First-principles data

NdTiTaO6 (No. 5)
functional: an optimally tuned hybrid
remark: 4f levels left out
calculated band gap: 5.7 eV

RbLaIn4I8 (No. 58)
functional: r2SCAN+rVV10
net magnetization: 0.0 μB/atom